MACE-MPA-0 (machine-learned potential) run on ordered Ga0.5Al0.5Bi (P3m1) finished: volume = 33.0 Å³ per atom
LDA run on ZrSnS3Se (P3m1), under an applied pressure of 4.5 GPa finished: volume = 20.5 Å³ per atom
MACE-MPA-0 (machine-learned potential) run on Hf2CrN3 (C2/m), C2/m ordered phase finished: volume = 10.7 Å³ per atom
PET-MAD-S 1.6 (machine-learned potential) run on ordered Sn0.5Ge0.5 (I-4m2) finished: volume = 23.4 Å³ per atom